Relaxed structures from a DFT study of Sc on Ga's site at the threading mixed (a+c) dislocation in GaN (P63mc)

They can include metastable forms and reference structures, such as a clean host or a free molecule. Learned potentials proposed many of the starting structures, and made any amorphous part.

The defect in the dipole's cell (Ga335N336Sc), relaxed in r2SCAN:
672
Lattice="19.2073 -19.3712 2.4399 18.9034 19.3712 -3.2153 0 0 10.3674" pbc="T T T"
N 16.952 11.995 -1.871
N 21.708 9.215 -1.773
N 20.168 11.985 -1.76
N 23.335 11.995 -1.793
N 15.477 14.845 -1.82
N 18.726 14.769 -1.665
Ga 13.677 10.167 -1.555
N 21.919 14.763 -1.64
Ga 28.044 7.445 -1.494
N 17.451 17.573 -1.456
Ga 26.45 10.161 -1.366
N 20.627 17.537 -1.441
Ga 16.892 10.119 -1.278
Ga 15.337 12.949 -1.324
Ga 24.912 7.425 -1.193
Ga 23.298 10.159 -1.177
Ga 24.937 12.915 -1.185
Ga 26.616 4.718 -1.112
Ga 18.546 7.351 -1.139
Ga 21.756 7.388 -1.081
Ga 20.113 10.133 -1.149
Ga 18.572 12.899 -1.133
Ga 21.773 12.907 -1.092
Ga 17.152 15.699 -1.011
Ga 20.334 4.613 -0.908
Ga 23.509 4.647 -0.93
Ga 20.357 15.673 -0.945
Ga 28.582 2.09 -0.785
Ga 35.31 1.006 -0.66
Ga 25.457 1.911 -0.686
Ga 19.082 18.454 -0.726
Ga 32.186 1.285 -0.631
Ga 19.141 1.822 -0.618
Ga 22.301 1.865 -0.624
Ga 30.313 -0.511 -0.499
Ga 21.06 -0.928 -0.289
Ga 24.221 -0.89 -0.315
Ga 27.362 -0.81 -0.331
N 7.08 4.641 -0.285
N 32.519 4.772 -0.222
Ga 12.849 0.537 -0.125
N 10.353 4.575 -0.115
N 8.863 7.397 -0.066
Ga 26.215 -3.633 0.026
Ga 9.881 0.839 0.029
Ga 3.563 0.92 0.041
Ga 6.73 0.911 0.034
Ga 34.166 3.806 -0.028
N 31.309 -4.39 0.114
N 10.524 10.209 0.096
Ga 29.489 -3.552 0.241
N 12.118 7.325 0.217
Ga 16.793 -3.801 0.321
Ga 5.444 3.696 0.257
Ga 8.654 3.663 0.327
N 29.545 4.788 0.304
N 13.714 4.409 0.401
Ga 7.212 6.469 0.45
N 27.976 7.469 0.446
N 13.721 10.181 0.418
Ga 11.926 3.574 0.556
Ga 10.428 6.413 0.637
N 15.327 7.283 0.59
N 26.404 10.183 0.579
N 15.374 12.968 0.644
Ga 31.273 -6.287 0.721
N 12.201 -4.773 0.729
N 16.915 10.123 0.688
Ga 15.398 -6.589 0.838
Ga 31.155 4.062 0.825
N 26.585 4.69 0.83
N 18.563 7.33 0.824
N 24.888 7.418 0.753
N 20.113 10.134 0.808
N 23.276 10.167 0.773
N 18.572 12.915 0.826
N 24.893 12.945 0.764
N 10.641 -7.438 0.889
N 17.128 4.504 0.93
Ga 29.601 6.603 0.904
N 21.757 7.375 0.873
Ga 12.081 9.206 0.863
N 21.748 12.928 0.862
N 17.134 15.722 0.949
N 33.479 -1.653 0.986
N 23.519 4.622 1.021
Ga 13.672 6.288 1.015
N 20.323 15.703 1.012
Ga 13.844 -9.272 1.08
N 20.361 4.581 1.053
Ga 28.015 9.274 1.07
Ga 13.693 12.057 1.067
N 7.549 -7.389 1.239
Ga 13.845 -4.066 1.189
Ga 33.125 -3.534 1.235
N 28.636 2.006 1.167
Ga 15.275 9.174 1.186
N 19.043 18.492 1.228
Ga 12.275 -6.586 1.339
N 9.223 -4.667 1.268
N 35.341 1.039 1.3
N 32.217 1.358 1.311
N 19.169 1.778 1.342
N 22.332 1.832 1.333
N 25.492 1.873 1.273
Ga 26.498 6.534 1.327
Ga 24.876 9.25 1.347
Ga 16.932 11.981 1.345
N 30.293 -0.541 1.429
N 16.012 1.633 1.356
Ga 28.18 3.834 1.429
Ga 16.95 6.4 1.405
Ga 18.508 9.199 1.403
Ga 23.338 11.992 1.44
Ga 15.449 14.798 1.391
Ga 10.691 -9.241 1.508
N 6.157 -4.608 1.493
Ga 23.368 6.48 1.526
Ga 21.714 9.225 1.457
Ga 20.156 11.976 1.466
N 11.201 -1.987 1.564
N 24.246 -0.927 1.64
N 27.377 -0.857 1.62
Ga 15.61 3.505 1.592
Ga 20.187 6.45 1.552
Ga 18.703 14.741 1.556
Ga 21.901 14.746 1.589
N 8.056 -1.851 1.681
N 14.764 -1.368 1.707
N 17.906 -1.061 1.727
N 21.085 -0.967 1.668
Ga 35.14 -0.851 1.719
Ga 18.811 3.65 1.749
Ga 25.13 3.732 1.693
Ga 9.162 -6.505 1.782
N 4.893 -1.833 1.753
N 12.833 0.567 1.805
Ga 21.995 3.697 1.776
Ga 17.432 17.527 1.766
Ga 20.602 17.511 1.787
Ga 10.829 -3.825 1.85
N 23.036 -3.713 1.949
Ga 32.113 -0.58 1.871
N 34.162 3.866 1.876
N 19.876 -3.752 2.025
N 26.245 -3.675 1.988
N 3.591 0.943 1.996
N 6.756 0.939 1.989
N 9.896 0.88 1.981
Ga 27.146 1.028 1.996
Ga 30.329 1.429 2.024
N 23.069 -14.723 2.116
Ga 7.764 -3.709 2.132
Ga 17.672 0.826 2.109
Ga 20.807 0.908 2.084
Ga 23.968 0.948 2.054
Ga 33.837 2.005 2.128
N 19.896 -14.715 2.181
N 24.83 -11.967 2.248
N 21.625 -6.487 2.191
N 24.819 -6.459 2.173
Ga 4.628 -3.692 2.249
N 29.514 -3.563 2.189
N 5.472 3.719 2.214
N 21.632 -11.978 2.265
N 23.272 -9.224 2.26
N 26.489 -9.197 2.318
N 28.059 -6.399 2.323
N 16.772 -3.884 2.258
Ga 14.654 0.574 2.252
N 8.686 3.698 2.29
N 16.745 -14.651 2.367
N 18.473 -11.965 2.429
N 20.095 -9.245 2.36
N 18.475 -6.538 2.377
Ga 19.558 -1.886 2.444
Ga 22.72 -1.841 2.389
Ga 25.883 -1.793 2.384
Ga 29.049 -1.673 2.36
Ga 12.879 -1.403 2.407
Ga 9.704 -1.005 2.384
Ga 6.519 -0.931 2.446
N 7.235 6.489 2.41
Ga 19.597 -18.446 2.509
Ga 16.393 -2.037 2.536
Ga 3.345 -0.924 2.48
N 11.96 3.595 2.514
N 16.936 -9.256 2.625
N 31.071 3.768 2.631
N 10.465 6.43 2.604
Ga 21.473 -15.682 2.714
N 31.34 -6.291 2.699
Ga 21.495 -4.623 2.693
Ga 24.672 -4.584 2.67
Ga 11.563 1.698 2.713
Ga 2.043 1.848 2.72
Ga 8.384 1.817 2.721
Ga 5.211 1.85 2.704
Ga 18.325 -15.666 2.814
Ga 23.225 -12.906 2.847
N 15.318 -11.936 2.763
Ga 23.24 -7.37 2.845
N 15.339 -6.56 2.777
Ga 27.93 -4.497 2.797
N 29.541 6.546 2.842
N 12.117 9.198 2.836
Ga 20.063 -12.914 2.936
Ga 21.699 -10.152 2.936
Ga 24.877 -10.125 2.909
Ga 26.444 -7.326 2.9
Ga 18.39 -4.684 2.862
Ga 7.102 4.614 2.937
Ga 32.677 4.712 2.905
Ga 28.086 -10.112 3.034
N 13.783 -9.239 3.021
Ga 20.09 -7.409 2.953
N 13.726 -3.781 3.007
N 13.734 6.298 2.994
N 27.967 9.245 3.012
N 13.716 12.067 3.041
Ga 18.553 -10.16 3.12
Ga 29.679 -7.271 3.136
Ga 10.36 4.532 3.098
Ga 16.931 -12.874 3.17
N 12.192 -11.89 3.22
Ga 16.968 -7.439 3.24
N 33.115 -3.533 3.19
Ga 8.852 7.381 3.15
N 15.306 9.172 3.159
N 12.212 -6.528 3.279
Ga 15.318 -4.722 3.333
N 26.445 6.489 3.271
N 24.849 9.233 3.293
Ga 10.489 10.196 3.308
N 16.953 11.994 3.313
N 10.631 -9.205 3.45
Ga 31.359 -4.423 3.351
N 28.092 3.746 3.365
N 16.977 6.379 3.371
Ga 12.08 7.3 3.427
N 18.523 9.194 3.365
N 21.709 9.214 3.41
N 20.169 11.982 3.424
N 23.336 11.995 3.391
N 15.477 14.841 3.364
Ga 15.41 -10.142 3.455
N 15.539 3.519 3.528
Ga 29.687 4.756 3.547
N 20.178 6.426 3.509
N 23.335 6.447 3.477
N 18.73 14.762 3.518
N 21.921 14.761 3.543
Ga 13.812 -12.793 3.638
N 25.066 3.679 3.639
Ga 13.757 4.419 3.64
Ga 13.677 10.166 3.628
Ga 13.838 -7.444 3.677
N 9.102 -6.463 3.726
N 35.111 -0.823 3.671
N 18.767 3.62 3.707
N 21.945 3.654 3.73
Ga 28.039 7.452 3.691
N 20.631 17.532 3.743
N 17.46 17.554 3.725
N 10.734 -3.74 3.786
N 32.079 -0.57 3.806
Ga 15.294 7.291 3.801
Ga 26.448 10.164 3.818
Ga 12.26 -10.103 3.882
Ga 16.892 10.118 3.906
Ga 15.337 12.947 3.86
Ga 12.349 -4.728 3.975
N 20.753 0.859 4.038
N 23.905 0.894 4.009
N 27.081 0.971 3.954
N 30.275 1.338 3.961
Ga 18.546 7.35 4.044
Ga 24.91 7.426 3.991
Ga 20.113 10.132 4.035
Ga 23.297 10.159 4.007
Ga 24.936 12.915 3.999
Ga 10.705 -7.415 4.134
N 7.698 -3.66 4.079
N 17.622 0.787 4.058
N 33.845 2.063 4.059
Ga 17.083 4.555 4.144
Ga 26.613 4.718 4.074
Ga 21.755 7.388 4.103
Ga 18.573 12.895 4.051
Ga 21.773 12.906 4.092
N 4.577 -3.654 4.201
Ga 33.464 -1.727 4.205
N 14.617 0.547 4.185
Ga 17.156 15.688 4.174
Ga 20.358 15.669 4.239
N 22.667 -1.893 4.343
N 25.833 -1.85 4.339
N 28.971 -1.764 4.314
N 12.824 -1.328 4.343
N 9.646 -0.953 4.344
Ga 20.334 4.613 4.277
Ga 23.507 4.647 4.255
N 19.507 -1.939 4.399
N 3.297 -0.883 4.434
N 6.462 -0.885 4.402
Ga 28.584 2.088 4.398
N 19.623 -18.417 4.465
Ga 7.574 -7.386 4.479
Ga 9.252 -4.691 4.511
N 16.39 -2.115 4.487
Ga 35.347 0.956 4.534
Ga 25.456 1.911 4.5
Ga 19.084 18.447 4.456
N 21.445 -4.663 4.645
N 24.644 -4.619 4.63
Ga 32.192 1.263 4.553
Ga 15.988 1.709 4.578
Ga 19.141 1.822 4.566
Ga 22.301 1.865 4.559
N 21.499 -15.66 4.666
Ga 6.15 -4.623 4.729
Ga 30.309 -0.516 4.699
N 11.501 1.782 4.672
N 2 1.889 4.674
N 5.17 1.89 4.659
N 8.346 1.865 4.678
N 18.348 -15.635 4.762
N 23.236 -12.889 4.801
N 23.221 -7.386 4.8
N 18.315 -4.739 4.807
N 27.92 -4.548 4.767
Ga 11.148 -2.073 4.797
N 32.609 4.789 4.84
N 20.059 -12.896 4.884
N 21.686 -10.148 4.887
N 24.883 -10.121 4.867
N 20.047 -7.427 4.9
N 26.448 -7.342 4.864
Ga 8.025 -1.884 4.907
Ga 14.735 -1.286 4.944
Ga 17.885 -0.998 4.949
Ga 21.06 -0.928 4.895
Ga 24.221 -0.89 4.869
Ga 27.36 -0.811 4.854
N 7.084 4.642 4.898
N 28.11 -10.112 4.999
Ga 4.866 -1.855 4.982
Ga 34.223 3.76 4.998
N 16.912 -12.847 5.11
N 18.521 -10.155 5.064
N 29.715 -7.288 5.11
Ga 12.85 0.537 5.058
N 10.355 4.575 5.069
N 8.864 7.398 5.118
Ga 18.087 -17.498 5.222
N 16.903 -7.466 5.182
Ga 23.012 -3.678 5.176
Ga 26.215 -3.633 5.21
Ga 9.882 0.839 5.213
Ga 3.569 0.918 5.225
Ga 6.732 0.911 5.218
Ga 23.11 -14.75 5.344
N 15.201 -4.811 5.271
N 31.31 -4.391 5.298
Ga 19.864 -3.711 5.257
N 10.524 10.209 5.28
Ga 19.961 -14.752 5.411
N 15.36 -10.151 5.396
Ga 21.626 -6.46 5.424
Ga 24.802 -6.431 5.399
Ga 29.488 -3.553 5.426
Ga 5.45 3.695 5.44
N 12.119 7.325 5.401
Ga 21.665 -11.988 5.498
Ga 24.841 -11.976 5.474
Ga 23.279 -9.214 5.49
Ga 26.476 -9.191 5.54
Ga 28.023 -6.378 5.542
Ga 16.793 -3.8 5.505
Ga 8.656 3.663 5.511
N 29.561 4.801 5.48
Ga 16.888 -14.688 5.622
N 13.766 -12.82 5.573
Ga 20.124 -9.235 5.597
N 13.765 -7.477 5.617
Ga 18.498 -6.508 5.617
N 13.715 4.409 5.585
Ga 7.214 6.47 5.633
N 27.983 7.469 5.632
N 13.721 10.182 5.602
Ga 18.531 -11.98 5.667
Ga 11.927 3.575 5.74
N 12.2 -10.13 5.822
Ga 10.429 6.413 5.821
N 15.328 7.284 5.774
N 26.405 10.183 5.763
N 15.373 12.97 5.828
Ga 16.988 -9.261 5.865
Ga 31.273 -6.289 5.905
N 12.202 -4.771 5.913
Ga 31.209 4.098 5.898
N 24.891 7.418 5.937
N 16.915 10.124 5.872
N 24.893 12.946 5.948
Ga 15.409 -11.96 6.008
Ga 15.398 -6.586 6.022
N 26.597 4.69 6.015
N 18.564 7.331 6.008
Ga 12.082 9.207 6.047
N 20.113 10.135 5.992
N 23.277 10.167 5.957
N 18.57 12.919 6.011
N 21.748 12.929 6.046
N 10.64 -7.434 6.073
N 17.129 4.504 6.114
Ga 29.611 6.608 6.092
N 21.759 7.375 6.057
N 17.129 15.732 6.136
N 33.479 -1.658 6.168
N 20.362 4.581 6.237
N 23.523 4.622 6.206
Ga 13.672 6.289 6.199
N 20.321 15.705 6.196
Ga 13.843 -9.267 6.265
N 28.635 2.008 6.345
Ga 28.018 9.275 6.254
Ga 13.693 12.058 6.251
N 7.548 -7.387 6.422
Ga 13.845 -4.063 6.373
Ga 33.122 -3.537 6.417
Ga 15.275 9.175 6.37
N 19.038 18.497 6.411
Ga 12.268 -11.924 6.467
Ga 12.274 -6.583 6.523
N 9.223 -4.665 6.451
N 35.388 0.979 6.489
N 32.239 1.334 6.491
N 16.013 1.633 6.54
N 19.169 1.778 6.525
N 22.333 1.832 6.517
N 25.493 1.873 6.457
Ga 26.502 6.533 6.51
Ga 24.877 9.25 6.53
Ga 16.931 11.983 6.529
N 30.29 -0.526 6.621
Ga 28.202 3.838 6.611
Ga 16.951 6.4 6.589
Ga 18.508 9.2 6.587
Ga 21.715 9.226 6.641
Ga 20.155 11.978 6.65
Ga 23.337 11.993 6.624
Ga 15.446 14.802 6.575
Ga 10.69 -9.237 6.693
N 6.157 -4.608 6.677
N 11.201 -1.986 6.748
Ga 20.188 6.451 6.736
Ga 23.37 6.48 6.71
Ga 18.699 14.748 6.74
N 24.246 -0.926 6.824
N 27.375 -0.856 6.803
Ga 15.611 3.505 6.776
Ga 21.899 14.748 6.772
N 8.057 -1.851 6.864
N 4.895 -1.834 6.937
N 14.764 -1.368 6.891
N 17.905 -1.06 6.911
N 21.085 -0.967 6.852
Ga 35.147 -0.885 6.911
Ga 18.812 3.651 6.933
Ga 25.138 3.733 6.875
N 34.287 3.767 6.872
Ga 9.161 -6.503 6.966
Ga 10.829 -3.824 7.034
N 12.833 0.567 6.988
Ga 21.998 3.697 6.959
Ga 17.423 17.545 6.954
Ga 20.597 17.515 6.97
N 23.037 -3.713 7.133
Ga 32.108 -0.579 7.057
N 18.047 -17.455 7.176
N 19.877 -3.751 7.208
N 26.245 -3.674 7.172
N 3.597 0.941 7.18
N 6.758 0.938 7.172
N 9.897 0.881 7.164
Ga 23.969 0.949 7.237
Ga 27.153 1.032 7.176
Ga 30.356 1.507 7.212
Ga 33.889 1.969 7.247
N 23.079 -14.722 7.298
Ga 7.764 -3.709 7.316
Ga 17.672 0.827 7.292
Ga 20.807 0.909 7.268
N 19.918 -14.717 7.359
N 21.637 -11.977 7.449
N 24.833 -11.967 7.432
N 23.274 -9.223 7.444
N 21.627 -6.486 7.375
N 24.82 -6.459 7.356
N 16.772 -3.884 7.442
Ga 4.628 -3.692 7.433
N 29.515 -3.561 7.373
Ga 14.654 0.574 7.436
N 5.478 3.719 7.398
N 16.825 -14.638 7.545
N 20.098 -9.243 7.544
N 26.49 -9.196 7.502
N 28.059 -6.398 7.507
Ga 29.05 -1.665 7.539
N 8.689 3.698 7.474
N 18.484 -11.962 7.612
N 18.477 -6.537 7.56
Ga 19.558 -1.885 7.628
Ga 22.719 -1.841 7.573
Ga 25.883 -1.792 7.568
Ga 12.878 -1.402 7.591
Ga 9.704 -1.004 7.568
Ga 6.519 -0.932 7.63
N 7.236 6.489 7.594
Ga 19.61 -18.452 7.691
Ga 16.393 -2.037 7.72
Ga 3.346 -0.925 7.664
N 11.961 3.595 7.698
N 31.03 3.702 7.702
N 16.942 -9.252 7.807
N 10.465 6.431 7.787
Ga 21.488 -15.683 7.896
N 15.348 -11.928 7.949
N 31.34 -6.29 7.883
Ga 21.495 -4.622 7.877
Ga 24.672 -4.583 7.854
Ga 11.564 1.698 7.897
Ga 2.048 1.847 7.903
Ga 8.385 1.817 7.905
Ga 5.214 1.85 7.887
Ga 18.361 -15.674 8.008
Ga 23.229 -12.906 8.031
Ga 23.241 -7.37 8.029
N 15.341 -6.56 7.961
Ga 18.391 -4.683 8.046
Ga 27.93 -4.495 7.98
N 29.55 6.528 8.031
N 12.117 9.199 8.019
Ga 20.07 -12.916 8.117
Ga 21.701 -10.151 8.12
Ga 24.878 -10.124 8.093
Ga 20.092 -7.408 8.137
Ga 26.445 -7.326 8.084
Ga 7.104 4.614 8.121
Sc 32.781 4.552 8.12
Ga 28.086 -10.112 8.217
N 13.788 -9.241 8.205
N 13.727 -3.781 8.191
N 13.735 6.298 8.177
N 27.969 9.239 8.195
N 13.716 12.069 8.225
Ga 18.558 -10.159 8.303
Ga 29.679 -7.271 8.32
Ga 10.361 4.532 8.282
Ga 8.853 7.381 8.334
N 15.306 9.173 8.342
Ga 16.951 -12.88 8.362
N 12.207 -11.897 8.404
Ga 16.971 -7.437 8.423
N 33.112 -3.528 8.374
N 12.213 -6.528 8.463
Ga 15.318 -4.722 8.517
Ga 31.355 -4.42 8.532
N 28.097 3.747 8.55
N 26.446 6.488 8.454
N 18.523 9.195 8.549
N 24.849 9.233 8.477
Ga 10.49 10.197 8.492
Ga 15.42 -10.137 8.641
N 10.637 -9.208 8.634
N 16.977 6.379 8.555
Ga 12.08 7.3 8.611
N 15.539 3.519 8.711
Ga 29.709 4.735 8.73
N 20.178 6.426 8.693
N 23.336 6.448 8.661
Ga 13.844 -12.793 8.802
N 25.068 3.679 8.822
Ga 13.757 4.419 8.823
Ga 13.839 -7.445 8.861
N 9.103 -6.464 8.909
N 35.098 -0.801 8.866
N 18.767 3.62 8.891
N 21.945 3.654 8.913
N 10.734 -3.741 8.97
N 32.084 -0.553 8.994
Ga 15.294 7.291 8.984
Ga 12.267 -10.108 9.068
N 27.082 0.972 9.138
N 30.277 1.353 9.15
Ga 12.349 -4.729 9.158
N 17.622 0.787 9.242
N 20.753 0.859 9.221
N 23.905 0.894 9.193
N 33.803 2.162 9.222
Ga 10.707 -7.417 9.317
N 7.698 -3.66 9.262
Ga 17.083 4.555 9.327
N 4.577 -3.653 9.385
Ga 33.459 -1.721 9.391
N 14.617 0.547 9.369
N 22.668 -1.893 9.527
N 25.834 -1.849 9.523
N 28.974 -1.76 9.495
N 12.824 -1.328 9.527
N 9.645 -0.953 9.527
N 19.639 -18.427 9.647
N 19.506 -1.939 9.582
N 3.294 -0.882 9.618
N 6.461 -0.885 9.586
Ga 7.574 -7.386 9.663
Ga 9.252 -4.691 9.695
N 16.39 -2.115 9.671
N 21.515 -15.662 9.85
N 21.445 -4.663 9.829
N 24.644 -4.619 9.813
Ga 15.988 1.709 9.762
N 5.166 1.891 9.843
Ga 6.15 -4.623 9.913
N 11.5 1.781 9.855
N 1.991 1.89 9.858
N 8.344 1.865 9.862
N 18.395 -15.65 9.954
N 23.238 -12.889 9.985
N 23.221 -7.385 9.983
N 26.449 -7.342 10.047
N 18.315 -4.74 9.991
N 27.92 -4.546 9.951
Ga 11.148 -2.073 9.981
N 20.064 -12.898 10.067
N 21.687 -10.148 10.071
N 24.884 -10.12 10.051
N 20.047 -7.428 10.084
Ga 8.024 -1.884 10.091
Ga 14.735 -1.286 10.128
Ga 17.885 -0.999 10.133
N 18.521 -10.16 10.248
N 28.111 -10.112 10.183
Ga 4.864 -1.854 10.165
N 16.918 -12.868 10.305
N 29.715 -7.287 10.294
Ga 18.103 -17.51 10.403
N 16.903 -7.468 10.366
Ga 19.863 -3.711 10.441
Ga 23.012 -3.678 10.36
Ga 23.117 -14.75 10.529
N 15.202 -4.813 10.455
Ga 19.981 -14.752 10.599
N 15.364 -10.156 10.582
Ga 21.625 -6.461 10.607
Ga 24.803 -6.431 10.583
N 13.765 -12.835 10.732
Ga 21.667 -11.988 10.682
Ga 24.843 -11.976 10.658
Ga 23.279 -9.213 10.673
Ga 26.476 -9.19 10.724
Ga 28.023 -6.377 10.725
Ga 16.898 -14.727 10.772
Ga 20.123 -9.237 10.78
N 13.765 -7.481 10.801
Ga 18.498 -6.509 10.801
Ga 18.532 -11.987 10.851
N 12.2 -10.138 11.007
Ga 16.99 -9.264 11.05
Ga 15.399 -11.97 11.183
Ga 12.281 -11.938 11.643
N 18.033 -17.448 12.358
